[hybrid DFT (HSE06)] rhombohedral Si2O(O2)3 (space group R-3m): calculated least direct gap = 4.64 eV
[r²SCAN+rVV10] tetragonal In2TeS4 (space group I4/m): formation energy = -0.5 eV per atom
[DFT (r2SCAN)] triclinic Sn2GeRuS4 (space group P1): net magnetic moment = 0.0 μB per atom
[r²SCAN+rVV10] tetragonal Nd3S4 (space group I-42d): density = 5.90 g/cm³, energy above competing phases = 26 meV/atom, states at Fermi level = 0.50 per eV per atom [observed: Nd3S4 (I-43d): density 6.02 g/cm³ (x-ray)]